Simulation summary

Compound	Symmetry	Theory	d(log moment)/d(log volume)	Modulus of hydrostatic compression [GPa]
CeCd	P4/mmm, tetragonal	r²SCAN	0.38	44.0